DFT results

When Si8C3Ge5 (Pm) is calculated with r²SCAN, the density of states within about 0.4 eV of the Fermi level is 0.112 states/eV per atom.

Experiment gives Ba2OTe (P4/nmm) at ambient pressure an optical gap of 3.0 eV (approximate value). We ran HSE06@PBE on Ba2OTe (P3m1) (pressurized to 1.5 GPa) and found that its calculated smallest direct gap is 1.819 eV.

When ordered ZnTe0.5S0.25Se0.25 (Amm2) (pressurized to 4 GPa) is calculated with GGA-PBEsol, the volume is 22.8 Å³/atom.

When PtS5SeSn2 (P3m1) (-0.5% [0001] uniaxial strain) is calculated with PET-OMat-S+D3(BJ) (machine-learned potential), the volume is 21.0 Å³/atom.